First-principles data

* K3RbH4 [#221]: TPSS (remark: doubtful: it includes the strain energy of another functional's geometry) alloy formation enthalpy from the Fm-3m parent compounds RbH and KH 6.792 meV/atom